{"compound": "diamond cubic silicon", "space_group": "Fd-3m, cubic", "system": "interstitial As, charge +1", "method": "PBEsol", "remark": "from a small supercell, whose images affect the defect strongly", "d(As–Si) to the closest Si atom [angstrom]": 2.38, "As–Si stretching force constant for the nearest Si atom [eV/Å²]": 7.0, "distance from As to each of its 2nd to 4th closest Si neighbours [angstrom]": 2.49, "As–Si stretching force constant for the 2nd to 4th nearest Si atoms [eV/Å²]": 4.3, "As–Si distance (5th nearest Si atom) [angstrom]": 2.91, "spring constant along the line from arsenic to the 5th closest silicon atom [eV/Å²]": 1.1}